Formula; Symmetry; System; Theory; Remark; Result
LuPtGa; Pnma, orthorhombic; r²SCAN meta-GGA geometry, axes labelled c, a, b from longest to shortest; r²SCAN; -; mean Fermi velocity 6.02 ×10⁵ m/s
TaBr adsorbed on Al-terminated Al3Ta(110); -; -; rev-vdW-DF2; -; "net Bader charge on the adsorbate -0.93 e; work function change on adsorption (one adsorbate per 1.4 nm²) 0.43 eV; highest harmonic wavenumber of the adsorbate 258 cm-1"
gaseous Ta(NH2)3; -; name: triamidotantalum; ωB97X-D3(BJ); -; "Hirshfeld charge on the Ta atom 0.35 e; Hirshfeld charge on each amido ligand -0.11 e"
α-cristobalite SiO2(101) with 4.9 single silanols per nm²; -; "band of the Hf-N stretch of N bonded to two C and Hf (mixed with the rock of CH3 bonded to N; one mode per cell) at the reacting site after the step O-Hf(C5H5)(NMe2)2* → O-HfH(C5H5)(NMe2)* + MeN=CH2 (earlier: HfCp(NMe2)3 binds at O-H and loses NMe2 as HNMe2), 1.6 nm² cell"; rev-vdW-DF2; "not checked against measurements; the product may have lower forms"; infrared intensity (per cell, field normal to the surface) 2.2 km/mol
h-boron nitride; -; Ta(B), Δμi = 0 for all elements, relative to the elemental phases; r2SCAN+rVV10 with HSE06 band edges; "not converged with the cell's size; not checked against measurements"; "formation energy with Fermi level in mid gap 5.84 eV; most stable charge with Fermi level in mid gap 1 e"
polar o-phase (Pca21) HfO2 (010) film with 6 layers of metal ions and vacuum on both sides; -; polar axis ∥ c, adsorbate-free; r2SCAN+rVV10; "the same calculation in HSE06 missed its lab check; the k-mesh can miss a band edge"; ionisation energy (from the bulk band edge, mean of both faces) 7.85 eV
hydrogen-terminated Si(001)-2×1 surface; -; reaction GeH2(g) + H* → GeH3* (insertion in a surface bond) at a surface Si atom, surface cell area 2.36 nm²; r2SCAN+rVV10; not checked against measurements; "adsorption energy before reaction (negative if bound) -1.03 eV; reaction energy (from the separated reactants to the product) -2.28 eV"
aqueous-phase ligand exchange [Ba(H2O)9]²⁺ + NO3⁻ → [Ba(NO3)(H2O)8]⁺ + H2O; -; ligand, in any protonation state: nitrate; PBE0-D3(BJ)/SMD//B3LYP-D4 with 12 explicit outer waters; "the same calculation in ωB97M-V/SMD missed its lab check; the method's mean absolute error on like measurements is 2.2 log units"; log10 of the binding constant at 25 °C 2.1
amorphous Si3N4 with 4.3 NH2 and 4.3 NH per nm²; -; "reaction [C2F3O2]* + Hf(NMe2)4 → NMe2* + [C2F3O2]Hf(NMe2)3 (Hf(NMe2)4 = tetrakis(dimethylamido)hafnium) at a full inhibitor layer of CF3COOH (bound by CF3COOH + NH2* → C2O2F3* + NH3; 3.4 per nm²), less one molecule per cell,, 1.16 nm² cell, gas at 10 Pa"; transition-state theory on HSE06-D3(BJ)//r2SCAN+rVV10; "not checked against measurements; an unconfirmed saddle; its edge-sharing tetrahedra may be unusually reactive; one patch of a glass that a learned potential made; the slab has a lower form; with estimated vibrations"; log10 of the rate constant of the reaction from the adsorbed state in s⁻¹ (250 °C) -12.8
Ge(100)-(2×1), with one SH and one H on each dimer, and every SH on the same side of the row; -; band of the bend of SH bonded to Ge (4 modes per cell), 1.3 nm² cell; PBEsol; "not checked against measurements; rough, from few k-points"; infrared intensity (per cell, summed over both in-plane directions) 500 km/mol
an S vacancy near the interface of amorphous SiO2 on monolayer MoS2; -; 1.5 Å into the monolayer MoS2 from interface 2, at a site bonded to 3 Mo; HSE06+D3(BJ); one site in one model; "net spin moment (charge state 0) 0.00 μB; shortest distance across the vacancy, Mo-Mo (charge state 0) 3.08 Å"
trigonal lithium metaniobate; -; Cr(i); r2SCAN with HSE06 band edges; "a lower state may be missing; an unsure finite-size correction; the guest may have taken a host atom's site; such peaks were too low in GaN"; emission peak if radiative (electron capture at charge +4) 2.21 eV